Simulation summary

CaAg4ZnGa2 (R-3m), (10-10) surface, 5.1 Å film | DFT-PBEsol | surface energy 0.75 J/m²
CrScAs2 (R-3m, rhombohedral) | hybrid DFT (HSE06) | calculated band gap 0.00 eV
In2Hf6N (P-3m1, trigonal), (10-10) surface plane, 10.8 Å thick | DFT-PBEsol | density of states within about 0.2 eV of the Fermi level 1.093 states/eV per atom
Mg9Ca2Sr (R-3m, rhombohedral) | DFT-PBEsol | density of states within about 0.4 eV of the Fermi level 0.621 states/eV per atom
Pd3Ba8P (R-3m, rhombohedral), neutral P-on-Pd antisite, 24-atom simulation cell | hybrid DFT (HSE06) | density of states within about 0.4 eV of the Fermi level 0.626 states/eV per atom
HfTiO4 (Pnc2), neutral Hf-on-Ti antisite, 24-atom cell | DFT-PBEsol | calculated widest gap near the Fermi level 3.390 eV | calculated gap between filled and empty levels 3.390 eV; vs experiment: HfTiO4 (orthorhombic, Pbcn): optical gap 3.42 eV (film, annealed, indirect allowed transition, XPS Hf:Ti 0.38:0.62, optical absorption)
Zr3Hf3C2P2 (Cm, monoclinic) | r2SCAN-L | density of states within about 0.4 eV of the Fermi level 0.405 states/eV per atom
RhMnTe, film, in (110) orientation,, thickness ≈ 11 Å, indices referred to the ordered cell, Cd substituted for the outermost Mn | optB88-vdW | work function 4.38 eV
Hf2MnIn (P4/mmm) | PET-OMat-S (machine-learned potential) (remark: without LO-TO splitting) | highest zone-center phonon 190 cm⁻¹
BaSrMnO4 (I4mm), La substituting for Sr, 1 in 4 | hybrid DFT (HSE06) (remark: doubtful: it includes the strain energy of another functional's geometry) | substitution energy -2.43 eV
PbCaSr2Te4 (P2/m, monoclinic), neutral interstitial O atom, 32-atom simulation cell | hybrid DFT (HSE06) | calculated widest gap near the Fermi level 2.245 eV | calculated gap between filled and empty levels 2.245 eV
Ni3Fe2Mn (C2/m, monoclinic) | MEAM (force field) | shear modulus (Hill average) 64.92 GPa | Young's modulus (Hill average) 173.4 GPa | Poisson's ratio (Hill average) 0.336 | longitudinal speed of sound in a polycrystal 5.648 km/s | transverse speed of sound in a polycrystal 2.809 km/s | elastic Debye temperature 415.4 K
HgZnS2 (Pmn21), (010) surface, 8.0 Å film | MS1 (remark: doubtful: it includes the strain energy of another functional's geometry) | surface energy 0.19 J/m²
SrGeF6 (R-3, rhombohedral), neutral interstitial Cu atom, 32-atom simulation cell | DFT-PBEsol | largest shift of a host atom 1.278 Å
AlGaSc2N4 (C2/m, monoclinic), (010) surface plane, 7.7 Å thick | DFT (r2SCAN) | calculated smallest direct gap 1.371 eV
Na2SrSnI6 (R3), Te substituting for I (site 1 of 2), 1 in 18 | DFT-PBEsol | calculated widest gap near the Fermi level 2.323 eV | calculated gap between filled and empty levels 0.196 eV
Sb4TeSe3Br4 (P3m1, trigonal) | HSE06+D3 | elastic constant C44 5.73 GPa | energy of mixing from SbTeBr and SbSeBr in the P3m1 structure 0.784 meV/atom | Poisson's ratio (Hill average) 0.270
Pt5Se8Te2 (P-3m1, trigonal), Br substitutional on Se (site 3 of 4), on 1 of 24 sublattice sites | HSEsol | density of states within about 0.4 eV of the Fermi level 0.206 states/eV per atom
Ca6SbP5 (P31m, trigonal) | DFT (r2SCAN) | density 2.790 g/cm³ | mean distance to the nearest neighbour 2.672 Å | lattice constant a 7.807 Å | lattice constant c 5.830 Å | mean distance from P to its nearest neighbour 2.363 Å | mean distance from Sb to its nearest neighbour 2.556 Å
InZr3 (I4/mmm, tetragonal), neutral In-on-Zr antisite (site 1 of 2), 36-atom simulation cell | DFT (r2SCAN) | mean outward shift of the defect site's first shell of neighbours 0.008 Å | largest shift of a host atom 0.064 Å
Nb2Hf2CN2 (Imm2, orthorhombic), neutral N vacancy (site 1 of 2), 35-atom cell, chemical potentials of the pure elements | DFT-PBEsol | formation energy 2.85 eV
Zn2CdO3 (Cc, monoclinic), neutral interstitial H atom, 36-atom cell, chemical potentials of the pure elements | MACE-MPA-0 (machine-learned potential) | formation energy 0.05 eV
Ti5TaO12 (C2/m, monoclinic) | DFT (r2SCAN) | density of states within about 0.4 eV of the Fermi level 0.476 states/eV per atom
NiNb (P4/mmm, tetragonal), (110) surface plane, 9.6 Å thick | HISS+SOC | calculated band gap 0.00 eV